Simulation summary

When a W dopant on an In site paired with a N dopant on an O site in monoclinic IGZO (P2/m) (Ga and Zn ordered in rows, charge +1, spin 1/2, on the In site with 6 O at a mean 2.19 Å and the O site with 1 Ga and 3 In at a mean 2.15 Å, about Cs symmetry, nucleus: W with 1 N at 1.80 Å and 5 O at 2.02 to 2.33 Å, part of the defect and with the most spin) is calculated with DD-PBE0 on HSE06 geometries (remark: transition-metal guests' couplings missed their lab check; sensitive to the k-mesh; rough, as it's sensitive to the k-mesh; the orbital term is left out, and may be large; the isotropic part lacks core polarization), the b(¹⁸³W) (hyperfine tensor with A∥ = a + 2b) is -33.2 MHz.

When W on Hf's site in HfZrO4 (Pc) (polar orthorhombic phase, Hf and Zr in alternate (001) planes, charge -1, spin 3/2, about C1 symmetry, nucleus: W with 6 O at 2.06 to 2.21 Å, part of the defect and with the most spin) is calculated with PBEsol on HSE06 geometries (remark: transition-metal guests' couplings missed their lab check; the orbital term is left out, and may be large; the isotropic part lacks core polarization), the b(¹⁸³W) (hyperfine tensor with A∥ = a + 2b) is -2.89 MHz.